{"formula": "YSc2O4", "sg": "Pnma", "xc": "r2SCAN", "volume [Å³ per atom]": 11.6}
{"formula": "TiFe2Ni8Ga4Ge", "sg": "P4/mmm, No. 123", "xc": "r2SCAN", "largest atomic moment [μB]": 3.10, "magnetisation [T]": 0.00, "size of the spin polarisation at Fermi level [%]": 0.00, "lead of parallel spins over the best other order [meV per magnetic atom]": -49}